Calculated properties

Within DFT (PBEsol), C5Si2Ti2W (R3m) (under an applied pressure of 10 GPa) is found to have a near-Fermi-level density of states (DOS, window half-width ≈ 0.2 eV) of 0.325 states/eV per atom.

Hg3MgSTe3 (Pmm2) was studied in PET-OMAD-S (machine-learned potential), where its modulus of rigidity (Hill average) equals 12.08 GPa, its E_Hill equals 33.06 GPa, its Poisson's ratio ν_H in the Hill approximation equals 0.368, its polycrystalline P-wave velocity equals 2.895 km s⁻¹, its transverse elastic wave velocity in the polycrystal equals 1.324 km s⁻¹ and its θ_D from elastic constants equals 140.9 K.

Within MACE-MPA-0 (machine-learned potential), BiCl6InRb2 (R3) is found to have a modulus of rigidity (Hill average) of 5.49 GPa, an E_Hill of 14.73 GPa, a single-crystal elastic constant C11 of 26.22 GPa, a single-crystal elastic constant C12 of 15.11 GPa, a single-crystal elastic constant C13 of 12.56 GPa and a single-crystal elastic constant C33 of 15.09 GPa.

MgCd2F6 (P-31m) (on the lattice of MgZn2F6) was studied in DFT (PBEsol), where its modulus of rigidity (Hill average) equals 22.28 GPa, its E_Hill equals 64.12 GPa, its single-crystal elastic constant C11 equals 204.8 GPa, its single-crystal elastic constant C12 equals 174.2 GPa and its single-crystal elastic constant C13 equals 168.0 GPa.